Calculated properties

TiHf2S6 (space group P-3m1, trigonal), +2% biaxial strain in the (0001) plane, other dimensions held; HSE06+D3 (remark: without LO-TO splitting); highest Γ-point phonon frequency: 355 cm^-1
CaVZnF6 (space group P312); r2SCAN (remark: without LO-TO splitting); highest Γ-point phonon frequency: 452 cm^-1
GaPbTlCl6 (space group P3, trigonal); PBEsol (remark: without LO-TO splitting); highest Γ-point phonon frequency: 282 cm^-1
Au5AgPt2 (space group I4/mmm, tetragonal); PBEsol (remark: without LO-TO splitting); highest Γ-point phonon frequency: 179 cm^-1
Zr2WMo3 (space group R-3m); PET-OMat-S (machine-learned potential) (remark: without LO-TO splitting); highest Γ-point phonon frequency: 314 cm^-1
InCu2LaO4 (space group P-3m1, trigonal); LDA (remark: without LO-TO splitting); highest Γ-point phonon frequency: 729 cm^-1
Be3CdS3Se (space group Pmm2, orthorhombic), -3% uniaxial strain along [100]; HSE06 (remark: without LO-TO splitting); highest Γ-point phonon frequency: 637 cm^-1
InAu2Ni (space group P4/mmm, tetragonal); r2SCAN (remark: without LO-TO splitting); highest Γ-point phonon frequency: 171 cm^-1